Calculated properties

Crystal; Symmetry; System; lab value; Method; Result
RuPdSi4; R-3m; -; -; PBE; "unit-cell edge length a 4.043 Å; unit-cell edge length c 19.96 Å; mass density 5.637 g cm⁻³; avg. NN distance r_NN 2.452 Å; shortest nearest-neighbor distance 2.430 Å"
InGaAlAs3; P3m1, trigonal; -; -; PBE; "unit-cell edge length a 4.167 Å; unit-cell edge length c 10.21 Å"
TiNbSiGe; Cm, monoclinic; Ta substitutional on Ti (TaTi), 1 in 8; -; PBE; "unit-cell edge length a 8.980 Å; b-axis length 3.557 Å; unit-cell edge length c 4.726 Å; average distance from the dopant site to its 12 nearest neighbors 2.907 Å; relative variation of the volume per atom 1.121 %"
Ga4Se3S; P3m1; -; -; PBE+D3(BJ); "unit-cell edge length a 3.739 Å; unit-cell edge length c 15.78 Å"
In2GaAl3N6; Cm, monoclinic; Sn substitutional on Al (SnAl) (site 1 of 3), 1 in 9; -; PBE; "unit-cell edge length a 12.23 Å; b-axis length 3.302 Å; unit-cell edge length c 7.891 Å; average distance from the dopant site to its 4 nearest neighbors 2.102 Å; relative variation of the volume per atom 2.990 %"
GaAlP2; R3m, rhombohedral; Si substitutional on Ga (SiGa), 14.3% Si; -; PBE; "unit-cell edge length a 3.871 Å; unit-cell edge length c 19.11 Å; average distance from the dopant site to its 4 nearest neighbors 2.301 Å; relative variation of the volume per atom -0.958 %"
Mg2Zn3S5; R3m, rhombohedral; -; -; PBEsol; "unit-cell edge length a 3.863 Å; unit-cell edge length c 47.58 Å; mass density 3.282 g cm⁻³; avg. NN distance r_NN 2.349 Å; shortest nearest-neighbor distance 2.319 Å"
InB2N3; Cmc21; Ge substituting for B (site 2 of 2), 1 in 16; -; PBEsol; "unit-cell edge length a 2.806 Å; b-axis length 16.38 Å; unit-cell edge length c 4.454 Å; average distance from the dopant site to its 4 nearest neighbors 1.854 Å; relative variation of the volume per atom 3.074 %"
stishovite (SiO2); -; -; a = 4.179, c = 2.665 Å (stishovite, 298 K, X-ray diffraction); PBE; "unit-cell edge length a 4.234 Å; unit-cell edge length c 2.693 Å"
Si3CGe2; I-4m2; Sb substituting for Ge, 25% Sb; -; LDA; "unit-cell edge length a 3.642 Å; unit-cell edge length c 15.77 Å; average distance from the dopant site to its 4 nearest neighbors 2.513 Å"
Ru5Pt3; P-6m2, hexagonal; -; -; r2SCAN; "unit-cell edge length a 2.726 Å; unit-cell edge length c 17.74 Å"
molybdenite (MoS2); P63/mmc, hexagonal; Re substitutional on Mo (ReMo), 1 in 8; -; PBE+D3(BJ); "unit-cell edge length a 3.141 Å; unit-cell edge length c 12.01 Å; average distance from the dopant site to its 6 nearest neighbors 2.389 Å; relative variation of the volume per atom -0.901 %"